First-principles data

With r²SCAN, we obtain for Ba$_2$YPdO$_6$ (Fm-3m) a V$_{zz}$(Ba) of 0.00 ×10²¹ V/m², a V$_{zz}$(Y) of 0.00 ×10²¹ V/m², a V$_{zz}$(Pd) of 0.00 ×10²¹ V/m², a V$_{zz}$(O) of 10.0 ×10²¹ V/m², an O quadrupolar asymmetry parameter η$_Q$ of 0.00 and an O quadrupolar coupling constant C$_Q$ (absolute value) of 6.20 MHz.
Calculations on CsAgBaBr$_4$ (P2$_1$/m) with r2SCAN+rVV10 yield a hole mass along the b-axis of 0.57 m_0, a hole effective mass at 2° from the a* axis of 12 m_0 and a hole effective mass at 2° from the c axis of 23 m_0.
With r²SCAN, we obtain for Pd6AlSe2 (I4mm) a palladium 4d occupation number per atom of 9.2, a barycentre of the filled part of the Pd 4d band referenced to the Fermi energy of -2.96 eV, an aluminum 3p occupation number per atom of 2.0, a barycentre of the filled part of the Al 3p band referenced to the Fermi energy of -4.02 eV, a selenium 4p occupation number per atom of 4.3 and a barycentre of the filled part of the Se 4p band referenced to the Fermi energy of -4.34 eV.
With r2SCAN+rVV10, we obtain for C$_{19}$H$_{17}$Cl$_2$PPd (P-1) an effective hole mass 2° away from the [110] direction of 25 m_0.
With r²SCAN, we obtain for La$_2$Co$_2$In (Cmmm) a second-order elastic constant C$_{11}$ of 96.1 GPa, a second-order elastic constant C$_{12}$ of 37.3 GPa, a second-order elastic constant C$_{13}$ of 51.0 GPa, a second-order elastic constant C$_{22}$ of 70.9 GPa, a second-order elastic constant C$_{23}$ of 46.3 GPa and a second-order elastic constant C$_{33}$ of 96.8 GPa.
Calculations on Ti$_2$Ni$_3$Pt$_3$ (Pmmm) with r²SCAN yield an average volume per atom of 13.3 Å3/atom.
Calculations on BaAgIn$_5$ (P4/mmm) with r²SCAN yield an unscreened plasma energy of the conduction electrons of 5.47 eV, a lowest principal unscreened plasma frequency of 4.65 eV, an energy of the lowest plasmon mode of 10.96 eV, a quasi-static Q$_{LSPR}$ (−ε$_1$/ε$_2$) at 633 nm of 1.1, a solar absorptance α$_s$ (opaque) of 24 % and a luminous transmittance of a 10 nm thick film of 24 %.
Calculations on RbK2BiBr6 (R3) with r2SCAN+rVV10 yield a Bader volume averaged over Rb sites of 28.8 Å³, a Bader volume averaged over K sites of 22.3 Å³, a Bader volume averaged over Bi sites of 22.2 Å³ and a Bader volume averaged over Br sites of 44.8 Å³.
With r²SCAN, we obtain for Hf$_2$Ir$_3$Al (P6$_3$/mmc) a volume-normalised absorption cross-section of a small spherical particle in water over 400–700 nm of 13 μm²/μm³ and a volume-normalised absorption cross-section of a small spherical particle in water over 700–1350 nm of 3.9 μm²/μm³.
Calculations on SrAu$_2$Al$_5$ (Immm) with r²SCAN yield a gold 5d occupation number per atom of 9.6, a barycentre of the filled part of the Au 5d band referenced to the Fermi energy of -6.26 eV, an aluminum 3p occupation number per atom of 2.4 and a barycentre of the filled part of the Al 3p band referenced to the Fermi energy of -3.82 eV.
With r²SCAN, we obtain for La5Al2Sn5 (C2/m) a bulk modulus B$_0$ of 56 GPa.
With r²SCAN, we obtain for IrGa$_2$Al$_6$ (P-62m) a worst-axis ρ$_{0λ}$ of 19.2 ×10⁻¹⁶ Ω m².
Calculations on PbSnCl4 (P21/c) with r2SCAN+rVV10 shifted to the HSE06 gap yield a static index of refraction (electronic only) of 2.16, a high-frequency dielectric constant ε$_∞$ of 4.66, an index of refraction at 589 nm of 2.27, a long-wavelength birefringence of 0.008, a Δn(589 nm) of 0.010 and an Abbe value of 14.
Calculations on Na$_2$B$_{29}$ (Imm2) with r²SCAN yield an unscreened plasma energy of the conduction electrons of 1.94 eV, a lowest principal unscreened plasma frequency of 1.50 eV, a solar absorptance α$_s$ (opaque) of 73 %, a luminous transmittance of a 10 nm thick film of 67 %, a spectral width of the hyperbolic regime of 0.21 eV and an average interband contribution to Im(ε) in the 800–2500 nm range of 3.9.
With r²SCAN, we obtain for Nd$_2$Pd$_3$Ge$_5$ (Ibam) a d$_{NN}$(Pd–Ge) of 2.44 Å and a d$_{NN}$(Nd–Ge) of 3.07 Å.
With r²SCAN, we obtain for SrLa$_2$Ag$_2$Al$_7$ (R-3m) a lightness (L*) of 83, an a* value of -1, a CIELAB b* of 1 and a CIELAB chroma C* of 2.